With DFT (PBEsol), we obtain for the (010) facet of Hf₃O₈ (Cmmm) (16.8 Å film) a DOS within ~0.2 eV of EF of 1.287 states/eV per atom.
Calculations on GaLaSb₂ (C222₁) with DFT (PBEsol) yield an average volume per atom of 26.8 Å^3/atom.
With revPBE, we obtain for ordered W₀.₅Mo₀.₅B₂ (P6̄m2) a DOS within ~0.4 eV of EF of 0.273 states/eV per atom.
With PBE+D3, we obtain for the (112̄0) facet of AsPSiZn (R3m) (3.9 Å film) an IP of 4.92 eV.
With DFT (PBEsol), we obtain for N substituting for O (site 4 of 4) in Cu2InAlO4 (P-6m2) (4.17% N) (remark: doubtful) a total spin moment per cell of 0.417 μB and a maximum spin magnetic moment on a single atom of 0.075 μB.
With DFT (PBEsol), we obtain for CGeSi₁₀Sn₄ (Cm) a DOS within ~0.4 eV of EF of 0.212 states/eV per atom and an alloy formation enthalpy from the Cm parent compounds Sn₂GeSi₅ and Sn₂CSi₅ of 30.82 meV/atom.
Calculations on the V_O[0] defect in MnO (R3̄m) (28-atom cell, O-rich) with LAK (remark: doubtful: it includes the strain energy of another functional's geometry) yield an E_form of 5.00 eV.
With DFT (PBE), we obtain for the V_Ti[0] defect (site 1 of 3) in NbO₈Ti₃ (Pmm2) (24-atom cell) a mean outward relaxation of the nearest neighbours around the defect of 0.310 Å and a displacement d_max of the most displaced host atom of 1.201 Å.
With DFT (PBE), we obtain for L12 Pd₃Pt (remark: doubtful) a DOS within ~0.4 eV of EF of 1.609 states/eV per atom.
Calculations on the Se_S[0] defect (site 1 of 3) in Pt₃S₃Se₂Te (Cm) (27-atom cell, from the pure elements) with PET-OMat-S (machine-learned potential) (remark: doubtful: it includes the strain energy of another functional's geometry) yield an E_form of 0.00 eV.
Calculations on the (010) facet of BiSSbTe₂ (Cm) (4.2 Å film) with DFT (PBEsol) yield a calculated bandgap of 1.20 eV.
With PBE+D3(BJ), we obtain for the Si_Al defect (site 3 of 4) in ordered AlTe₀.₂₅Se₀.₂₅S₀.₅ (P3m1) (1 in 16) a lattice parameter a of 3.727 Å, a unit-cell edge length c of 16.06 Å, a mean dopant-site bond length (CN = 4) of 2.339 Å and a relative change in volume per atom of -0.688 %.
With r2SCAN meta-GGA, we obtain for the Tiᵢ[0] defect in C₂Mo₃P₄Ti₃ (P3̄m1) (48-atom cell) a DOS within ~0.4 eV of EF of 0.399 states/eV per atom.
With r2SCAN+rVV10, we obtain for the Sb_Sn defect in tetragonal OSn (25% Sb) a DOS within ~0.4 eV of EF of 0.187 states/eV per atom.
With DFT (PBE), we obtain for the (101̄1) facet of hexagonal GeSb₂Te₄ (3.7 Å film) a nearest-neighbor distance averaged over all atoms of 2.916 Å, a film thickness (nucleus to nucleus) of 3.953 Å and a shortest interatomic distance of 2.875 Å.
Calculations on FeSe (P4/nmm) with DFT-LDA (remark: doubtful) yield a DOS within ~0.2 eV of EF of 0.736 states/eV per atom and an average electron speed at the Fermi level of 2.484 10⁵ m/s.